Simulation summary

Within LAK on r2SCAN geometries, F-43m GaSb with [Sn_Ga] = 1.1×10²¹ cm⁻³ (6.25% of Ga sites) (periodically arranged neutral impurities, cell dimensions from r2SCAN+rVV10 for the undoped crystal, no spin-orbit interaction) (remark: the same calculation in HSE06 missed its lab check; the sampled k-points may miss some valleys) is found to have a shift of the absorption edge to higher energy in the dopant-free host with the same number of extra electrons in jellium of 0.605 eV, an optical effective mass of the undoped host with the same number of electrons added in a jellium background of 0.211 m_0 and a Drude plasma frequency of the pristine host with the same electron concentration and a uniform compensating background of 2.68 eV. cubic ZnS (F-43m) with I/(I+S) = 6.25% (1.6×10²¹ cm⁻³) (neutral dopants on a regular lattice, r2SCAN cell of the dopant-free crystal, SOC off) was studied in r2SCAN (remark: the same calculation in HSE06 missed its lab check), where its ΔEBM (pristine host, rigid-band model, equal electron density) equals 1.323 eV, its optical mass for the same number of electrons added to the frozen bands of the undoped host equals 0.505 m_0 and its unscreened plasma energy Ep for an equal density of conduction electrons in the frozen band structure of the undoped crystal equals 2.09 eV. Within LAK on r2SCAN geometries, GaAlAs2 (P-4m2) with Mg on 12.5% of the Al sites (1.4×10²¹ cm⁻³) (ordered alloy, periodic array of neutral dopants, at the undoped r2SCAN lattice, no spin-orbit coupling) (remark: the same calculation in HSE06 missed its lab check) is found to have an upward shift of the absorption onset energy of 0.220 eV, an optical effective mass of the valence-band holes of 0.566 m_0 and a Drude plasma frequency of 1.83 eV. Zn2SnO4 (P4122) doped to 1.5×10²¹ cm⁻³ with Sb on the Sn sublattice (12.5% of sites) (neutral dopants on a regular lattice, r2SCAN cell of the dopant-free crystal, SOC off) was studied in HSE06 on r2SCAN geometries (remark: this method missed its lab check), where its ΔEBM (pristine host, rigid-band model, equal electron density) equals 1.384 eV, its optical mass for the same number of electrons added to the frozen bands of the undoped host equals 0.454 m_0 and its unscreened plasma energy Ep for an equal density of conduction electrons in the frozen band structure of the undoped crystal equals 2.17 eV. Within LAK on r2SCAN geometries, GaAlAs2 (P-4m2) with Be on 6.25% of the Ga sites (6.8×10²⁰ cm⁻³) (ordered alloy, periodic array of neutral dopants, at the undoped r2SCAN lattice, no spin-orbit coupling) (remark: the same calculation in HSE06 missed its lab check) is found to have an upward shift of the absorption onset energy of 0.226 eV, an optical effective mass of the valence-band holes of 0.503 m_0 and a Drude plasma frequency of 1.37 eV. InSb (F-43m) with Si replacing 3.12% of the Sb atoms (4.5×10²⁰ cm⁻³) (periodically arranged neutral impurities, cell dimensions from r2SCAN+rVV10 for the undoped crystal, no spin-orbit interaction) was studied in TASK on r2SCAN geometries (remark: the same calculation in HSE06 missed its lab check), where its rigid-band blue shift of the absorption edge of the undoped host at the same hole density equals 0.407 eV, its m_opt (pristine host, rigid-band model, equal hole density) equals 0.362 m_0 and its unscreened ħω_p (undoped host, rigid bands, same hole concentration) equals 1.31 eV. CdTe (F-43m) with Li replacing 3.12% of the Cd atoms (4.5×10²⁰ cm⁻³) (periodically arranged neutral impurities, cell dimensions from r2SCAN+rVV10 for the undoped crystal, no spin-orbit interaction) was studied in HSE06 on r2SCAN geometries (remark: this method missed its lab check), where its rigid-band blue shift of the absorption edge of the undoped host at the same hole density equals 0.262 eV, its m_opt (pristine host, rigid-band model, equal hole density) equals 0.593 m_0 and its unscreened ħω_p (undoped host, rigid bands, same hole concentration) equals 1.02 eV. Within LAK on r2SCAN geometries, the P63mc phase of GaN incorporating 2.7×10²¹ Hf atoms per cm³ in place of 6.25% of its Ga atoms (neutral dopants on a regular lattice, r2SCAN cell of the dopant-free crystal, SOC off) (remark: the same calculation in HSE06 missed its lab check) is found to have a ΔEBM (pristine host, rigid-band model, equal electron density) of 2.174 eV, an optical mass for the same number of electrons added to the frozen bands of the undoped host of 0.626 m_0 and an unscreened plasma energy Ep for an equal density of conduction electrons in the frozen band structure of the undoped crystal of 2.46 eV. 1.56 at.% Zn-substituted Ge (Fd-3m, impurity density 6.8×10²⁰ cm⁻³) (regularly spaced neutral dopants, constrained to the pristine r2SCAN cell, no SO coupling, CBM assigned to the L point) was studied in HSE06 on r2SCAN geometries (remark: this method missed its lab check), where its rigid-band blue shift of the absorption edge of the undoped host at the same hole density equals 0.883 eV, its m_opt (pristine host, rigid-band model, equal hole density) equals 0.318 m_0 and its unscreened ħω_p (undoped host, rigid bands, same hole concentration) equals 2.44 eV. heavily silicon-doped GaAlAs2 (P-4m2) with 6.25% arsenic-site substitution (1.4×10²¹ cm⁻³) (atomically ordered alloy, neutral dopants on a regular lattice, r2SCAN cell of the dopant-free crystal, SOC off) was studied in r2SCAN (remark: the same calculation in HSE06 missed its lab check), where its rigid-band blue shift of the absorption edge of the undoped host at the same hole density equals 0.392 eV, its m_opt (pristine host, rigid-band model, equal hole density) equals 0.510 m_0 and its unscreened ħω_p (undoped host, rigid bands, same hole concentration) equals 1.92 eV. Within r2SCAN, InN (P63mc) with Te on 2.78% of the N sites (8.9×10²⁰ cm⁻³) (periodic array of neutral dopants, at the undoped r2SCAN lattice, no spin-orbit coupling) (remark: the same calculation in HSE06 missed its lab check) is found to have a shift of the absorption edge to higher energy in the dopant-free host with the same number of extra electrons in jellium of 1.728 eV, an optical effective mass of the undoped host with the same number of electrons added in a jellium background of 0.427 m_0 and a Drude plasma frequency of the pristine host with the same electron concentration and a uniform compensating background of 1.70 eV. ZnSe (F-43m) with Cl on 1.56% of the Se sites (3.4×10²⁰ cm⁻³) (periodic array of neutral dopants, at the undoped r2SCAN lattice, no spin-orbit coupling) was studied in r2SCAN (remark: the same calculation in HSE06 missed its lab check), where its ΔEBM (pristine host, rigid-band model, equal electron density) equals 0.953 eV, its optical mass for the same number of electrons added to the frozen bands of the undoped host equals 0.300 m_0 and its unscreened plasma energy Ep for an equal density of conduction electrons in the frozen band structure of the undoped crystal equals 1.26 eV. Within TASK on r2SCAN geometries, Zn2SnO4 (P4122) doped to 1.5×10²¹ cm⁻³ with H on the O sublattice (3.12% of sites) (periodic dopant array (neutral), site among 3 Zn and 1 Sn, lattice not relaxed for doping (undoped r2SCAN), site symmetry 1, without SOC) (remark: the same calculation in HSE06 missed its lab check) is found to have a ΔEBM (pristine host, rigid-band model, equal electron density) of 1.284 eV, an optical mass for the same number of electrons added to the frozen bands of the undoped host of 0.487 m_0 and an unscreened plasma energy Ep for an equal density of conduction electrons in the frozen band structure of the undoped crystal of 2.09 eV. Within r2SCAN, CdTe (F-43m) with Na on 6.25% of the Cd sites (9.0×10²⁰ cm⁻³) (periodic array of neutral dopants, at the undoped r2SCAN+rVV10 lattice, no spin-orbit coupling) (remark: the same calculation in HSE06 missed its lab check) is found to have an upward shift of the absorption onset energy of 0.495 eV, an optical effective mass of the valence-band holes of 0.713 m_0 and a Drude plasma frequency of 1.32 eV. Sb_Ge-doped rutile-type GeO2 (P42/mnm) at 4.17% Ge-site occupancy (1.5×10^21 cm^-3) (neutral dopants on a regular lattice, r2SCAN cell of the dopant-free crystal, SOC off) was studied in HSE06 on r2SCAN geometries (remark: this method missed its lab check), where its ΔEBM (pristine host, rigid-band model, equal electron density) equals 1.543 eV, its optical mass for the same number of electrons added to the frozen bands of the undoped host equals 0.471 m_0 and its unscreened plasma energy Ep for an equal density of conduction electrons in the frozen band structure of the undoped crystal equals 2.09 eV. GaAs (F-43m) with Sn on 6.25% of the As sites (1.4×10²¹ cm⁻³) (periodic array of neutral dopants, at the undoped r2SCAN lattice, no spin-orbit coupling) was studied in r2SCAN (remark: the same calculation in HSE06 missed its lab check), where its rigid-band blue shift of the absorption edge of the undoped host at the same hole density equals 0.641 eV, its m_opt (pristine host, rigid-band model, equal hole density) equals 0.435 m_0 and its unscreened ħω_p (undoped host, rigid bands, same hole concentration) equals 2.09 eV. ZnO (P63mc) with B on 1.39% of the Zn sites (5.9×10²⁰ cm⁻³) (periodic array of neutral dopants, at the undoped r2SCAN lattice, no spin-orbit coupling) was studied in r2SCAN (remark: the same calculation in HSE06 missed its lab check), where its ΔEBM (pristine host, rigid-band model, equal electron density) equals 0.956 eV, its optical mass for the same number of electrons added to the frozen bands of the undoped host equals 0.395 m_0 and its unscreened plasma energy Ep for an equal density of conduction electrons in the frozen band structure of the undoped crystal equals 1.43 eV. Within r2SCAN, cubic ZnS (F-43m) with Br on 6.25% of the S sites (1.6×10²¹ cm⁻³) (periodic array of neutral dopants, at the undoped r2SCAN lattice, no spin-orbit coupling) (remark: the same calculation in HSE06 missed its lab check; the sampled k-points may miss some valleys) is found to have a shift of the absorption edge to higher energy in the dopant-free host with the same number of extra electrons in jellium of 1.297 eV, an optical effective mass of the undoped host with the same number of electrons added in a jellium background of 0.504 m_0 and a Drude plasma frequency of the pristine host with the same electron concentration and a uniform compensating background of 2.09 eV. F-43m InAs with [Sn_As] = 1.1×10²¹ cm⁻³ (6.25% of As sites) (periodically arranged neutral impurities, cell dimensions from r2SCAN+rVV10 for the undoped crystal, no spin-orbit interaction) was studied in r2SCAN (remark: the same calculation in HSE06 missed its lab check), where its upward shift of the absorption onset energy equals 0.401 eV. ZnSe (F-43m) with Br replacing 1.56% of the Se atoms (3.4×10²⁰ cm⁻³) (neutral dopants on a regular lattice, r2SCAN cell of the dopant-free crystal, SOC off) was studied in r2SCAN (remark: the same calculation in HSE06 missed its lab check), where its ΔEBM (pristine host, rigid-band model, equal electron density) equals 0.953 eV, its optical mass for the same number of electrons added to the frozen bands of the undoped host equals 0.300 m_0 and its unscreened plasma energy Ep for an equal density of conduction electrons in the frozen band structure of the undoped crystal equals 1.26 eV. Within HSE06 on r2SCAN geometries, F-43m InAs with [Ca_In] = 1.1×10²¹ cm⁻³ (6.25% of In sites) (periodically arranged neutral impurities, cell dimensions from r2SCAN+rVV10 for the undoped crystal, no spin-orbit interaction) (remark: this method missed its lab check) is found to have an upward shift of the absorption onset energy of 0.776 eV, an optical effective mass of the valence-band holes of 0.598 m_0 and a Drude plasma frequency of 1.60 eV. substitutional Ge_(1−x)Be_x (Fd-3m, x = 3.12%, [Be] = 1.4×10²¹ cm⁻³) (regularly spaced neutral dopants, constrained to the pristine r2SCAN cell, no SO coupling, CBM assigned to the L point) was studied in TASK on r2SCAN geometries (remark: the same calculation in HSE06 missed its lab check), where its rigid-band blue shift of the absorption edge of the undoped host at the same hole density equals 1.384 eV, its m_opt (pristine host, rigid-band model, equal hole density) equals 0.341 m_0 and its unscreened ħω_p (undoped host, rigid bands, same hole concentration) equals 3.32 eV. Within HSE06 on r2SCAN geometries, F-43m GaSb with [Si_Sb] = 1.1×10²¹ cm⁻³ (6.25% of Sb sites) (periodically arranged neutral impurities, cell dimensions from r2SCAN+rVV10 for the undoped crystal, no spin-orbit interaction) (remark: this method missed its lab check) is found to have a rigid-band blue shift of the absorption edge of the undoped host at the same hole density of 0.694 eV, a m_opt (pristine host, rigid-band model, equal hole density) of 0.349 m_0 and an unscreened ħω_p (undoped host, rigid bands, same hole concentration) of 2.08 eV. F-43m GaSb with [Mg_Ga] = 1.1×10²¹ cm⁻³ (6.25% of Ga sites) (periodically arranged neutral impurities, cell dimensions from r2SCAN+rVV10 for the undoped crystal, no spin-orbit interaction) was studied in TASK on r2SCAN geometries (remark: the same calculation in HSE06 missed its lab check), where its upward shift of the absorption onset energy equals 0.790 eV, its optical effective mass of the valence-band holes equals 0.358 m_0 and its Drude plasma frequency equals 2.06 eV. InP (F-43m) with Ca replacing 3.12% of the In atoms (6.1×10²⁰ cm⁻³) (periodically arranged neutral impurities, cell dimensions from r2SCAN+rVV10 for the undoped crystal, no spin-orbit interaction) was studied in TASK on r2SCAN geometries (remark: the same calculation in HSE06 missed its lab check), where its rigid-band blue shift of the absorption edge of the undoped host at the same hole density equals 0.329 eV, its m_opt (pristine host, rigid-band model, equal hole density) equals 0.497 m_0 and its unscreened ħω_p (undoped host, rigid bands, same hole concentration) equals 1.30 eV. Within HSE06 on r2SCAN geometries, orthorhombic Pmc2₁ MgZnO2 with Ga at 1.3×10²¹ cm⁻³ on 6.25% of Zn sites (atomically ordered alloy, neutral dopants on a regular lattice, r2SCAN cell of the dopant-free crystal, SOC off) (remark: this method missed its lab check) is found to have a ΔEBM (pristine host, rigid-band model, equal electron density) of 1.117 eV, an optical mass for the same number of electrons added to the frozen bands of the undoped host of 0.488 m_0 and an unscreened plasma energy Ep for an equal density of conduction electrons in the frozen band structure of the undoped crystal of 1.93 eV.